Calculations on a Ga dopant on a Sn site (GaSn) in SnPt2U (P6_3/mmc, No. 194) (1 in 8) with SevenNet-0 (machine-learned potential) yield a substitution energy of -0.90 eV.
With DFT (PBEsol), we obtain for an Ag dopant on a Cd site (AgCd) in Cd2GeAs4 (Pnma, No. 62) (1 in 8) a substitution energy of 0.49 eV.
With r2SCAN+SOC, we obtain for Nb substituting for Hf in HfZr3N2 (Cmmm) (1 in 4) a substitution energy of 0.57 eV.
With PET-MAD-S 1.6 (machine-learned potential), we obtain for a Hf dopant on a Zr site (HfZr) in 1T-ZrTe2 (1 in 9) (remark: doubtful: it includes the strain energy of another functional's geometry) a substitution energy of 0.23 eV.